DFT results

scalar-relativistic r2SCAN gives an isolated neutral B–P atom pair (lowest electronic state found, unrestricted calculation) a N↑ − N↓ at 0.8 Å separation of 0.00, a N↑ − N↓ at 0.9 Å separation of 0.00, a N↑ − N↓ at 1 Å separation of 0.00, a N↑ − N↓ at 1.1 Å separation of 0.00, a N↑ − N↓ at 1.2 Å separation of 0.00 and a N↑ − N↓ at 1.3 Å separation of 0.00. scalar-relativistic Hartree-Fock gives an isolated neutral Br–In atom pair (lowest electronic state found, unrestricted calculation) (remark: unlike r2SCAN's) a N↑ − N↓ at 0.6 Å separation of 0.00.